1. amorphous Ga-Zn-O with Ga:Zn = 5:1, O atom (bonded to 3 Ga; 3.10 Å from the defect) at interstitial H (charge +1; as a hydroxyl; nearest metals Ga at 2.4 Å, Zn at 2.4 Å, Ga at 2.6 Å, Ga at 3.1 Å and Ga at 3.2 Å): HSE06 on r²SCAN geometries (remark: such values missed their lab check; a learned potential made the glass) quadrupole coupling C_Q of ¹⁷O 6.02 MHz
2. amorphous oxide with a metal composition of In:Ga:Zn = 1:2:1, O atom (of a hydroxyl; neighbours Ga at 1.95 Å (which has 3 O), In at 2.14 Å (6 O); H at 1.008 Å; 1.01 Å from the defect) at interstitial H (charge -1; as a hydroxyl; nearest metals Ga at 2.4 Å, In at 2.5 Å, Ga at 2.8 Å, Ga at 2.9 Å and In at 3.0 Å): HSE06 on r²SCAN geometries (remark: such values missed their lab check; a learned potential made the glass; it may ionize in a larger cell; metals trap two of the electrons, and in HSE06 such forms are almost never as stable as charge +1; includes a lasting rearrangement of the glass) quadrupole coupling C_Q of ¹⁷O 3.84 MHz, field-gradient asymmetry η 0.54
3. amorphous InGaZnO4 of low density (5.24 g/cm³), O atom (bonded to 1 In, 1 Ga and 1 Zn; 2.77 Å from the defect) at an O vacancy holding one H (charge +1; as H on metal; the missing O was bonded to 2 Ga and 2 Zn; nearest metals Ga at 1.8 Å, Ga at 1.9 Å, Zn at 2.6 Å, Zn at 3.3 Å and Zn at 3.6 Å): HSE06 on r²SCAN geometries (remark: such values missed their lab check; a learned potential made the glass) quadrupole coupling C_Q of ¹⁷O 4.92 MHz
4. amorphous Ga2O3, O atom (bonded to 4 Ga; 2.58 Å from the defect) at interstitial H (charge -1; as H on metal; nearest metals Ga at 1.5 Å, Ga at 1.9 Å, Ga at 2.9 Å, Ga at 3.2 Å and Ga at 3.3 Å): r2SCAN meta-GGA (remark: such values missed their lab check; a learned potential made the glass; usually not the lowest form at this charge) quadrupole coupling C_Q of ¹⁷O -2.30 MHz, field-gradient asymmetry η 0.57
5. amorphous oxide with a metal composition of In:Ga:Zn = 1:1:2, O atom (bonded to 1 In and 2 Ga; 2.51 Å from the defect) at an O vacancy (charge 0; the missing O was bonded to 1 Ga and 2 Zn; nearest metals Ga at 1.5 Å, Zn at 1.6 Å, Zn at 1.7 Å, Zn at 3.2 Å and Ga at 3.3 Å): r2SCAN meta-GGA (remark: such values missed their lab check; a learned potential made the glass) quadrupole coupling C_Q of ¹⁷O 4.80 MHz, field-gradient asymmetry η 0.68
6. amorphous oxide with a metal composition of In:Ga:Zn = 1:3:2, O atom (of a hydroxyl; neighbours Ga at 2.01 Å (which has 5 O), Zn at 2.14 Å (4 O), In at 2.33 Å (6 O); H at 0.985 Å; 0.98 Å from the defect) at interstitial H (charge +1; as a hydroxyl; nearest metals Ga at 2.5 Å, Zn at 2.7 Å, In at 2.8 Å, Ga at 3.4 Å and Ga at 3.4 Å): LAK on r²SCAN geometries (remark: such values missed their lab check; a learned potential made the glass) quadrupole coupling C_Q of ¹⁷O -5.26 MHz, field-gradient asymmetry η 0.28
7. amorphous In-Ga oxide (In:Ga = 1:1), O atom (bonded to 3 In and 1 Ga; 3.20 Å from the defect) at interstitial H (charge -1; as a hydroxyl; nearest metals In at 2.7 Å, In at 2.7 Å, Ga at 2.9 Å, In at 3.0 Å and In at 3.0 Å): HSE06 on r²SCAN geometries (remark: such values missed their lab check; a learned potential made the glass; metals trap two of the electrons, and in HSE06 such forms are almost never as stable as charge +1) quadrupole coupling C_Q of ¹⁷O 3.50 MHz
8. amorphous oxide with a metal composition of In:Ga:Zn = 2:2:1, O atom (bonded to 2 In and 1 Zn at 1.97 to 2.09 Å), pristine, quenched model 5: LAK on r²SCAN geometries (remark: such values missed their lab check; a learned potential made the glass) quadrupole coupling C_Q of ¹⁷O 3.92 MHz
9. amorphous In-Zn oxide (In:Zn = 1:3), O atom (bonded to 2 In and 2 Zn; 3.17 Å from the defect) at an O vacancy holding two H (charge 0; as two H on metals; the missing O was bonded to 1 In and 3 Zn; nearest metals Zn at 2.1 Å, Zn at 2.1 Å, Zn at 2.3 Å, In at 2.3 Å and Zn at 3.2 Å): LAK on r²SCAN geometries (remark: such values missed their lab check; a learned potential made the glass) quadrupole coupling C_Q of ¹⁷O 1.66 MHz
10. amorphous In-Ga oxide (In:Ga = 3:1), O atom (bonded to 4 In; to 3 In without the defect; 3.98 Å from the defect) at an O vacancy (charge +2; the missing O was bonded to 4 In; nearest metals In at 2.0 Å, In at 2.2 Å, In at 2.3 Å, In at 3.0 Å and Ga at 3.2 Å): HSE06 on r²SCAN geometries (remark: such values missed their lab check; a learned potential made the glass) quadrupole coupling C_Q of ¹⁷O 3.82 MHz
11. amorphous oxide with a metal composition of In:Ga:Zn = 4:1:1, O atom (bonded to 3 In at 2.05 to 2.15 Å), pristine, quenched model 4: HSE06 on r²SCAN geometries (remark: such values missed their lab check; a learned potential made the glass; the sign means little, as η is near 1) quadrupole coupling C_Q of ¹⁷O 5.79 MHz
12. amorphous Ga-Zn oxide (Ga:Zn = 1:5), O atom (bonded to 1 Ga and 2 Zn; 3.21 Å from the defect) at interstitial H (charge -1; as H on metal; nearest metals Zn at 1.7 Å, Zn at 1.8 Å, Zn at 2.6 Å, Zn at 3.3 Å and Zn at 3.3 Å): LAK on r²SCAN geometries (remark: such values missed their lab check; a learned potential made the glass; usually not the lowest form at this charge) quadrupole coupling C_Q of ¹⁷O 4.30 MHz